monoclinic Tl3O(OH) (C2/m) was studied in r²SCAN+rVV10, where its occupation n_6s per Tl atom equals 1.6, its VBM-referenced center of mass of the occupied Tl 6s partial DOS equals -4.19 eV, its occupation n_6p per Tl atom equals 0.9, its VBM-referenced center of mass of the occupied Tl 6p partial DOS equals -2.94 eV, its occupation n_2p per O atom equals 4.9 and its VBM-referenced center of mass of the occupied O 2p partial DOS equals -3.05 eV.
Within r2SCAN meta-GGA, monoclinic Na2NiRh2S6 (C2/m) is found to have a ΔE_hull of 28 meV atom⁻¹, an atomization energy per atom of 3.99 eV atom⁻¹ and a ρ of 4.06 g/cm^3.